formula  space group  theory  ΔHf [eV per atom]  observed
Nb2In7C  R-3m  r2SCAN  -0.17  -
B1 NaI  -  r2SCAN  -1.48  formation enthalpy -287.9 kJ/mol (rock salt (B1), 298 K)
CsCdIn2  Cmcm  r²SCAN+rVV10  -0.07  -
Ag3SnF7  Cm  r2SCAN  -1.87  -
BiMgO(BO3)  Pnma  r²SCAN+rVV10  -2.33  -
Li7Sc7Al6  P4/mmm  PBEsol  -0.26  -
Rb3ReNCl5  P1  rev-vdW-DF2  -1.43  -
AgBr4  R-3m  vdW-DF3-opt2  -0.10  -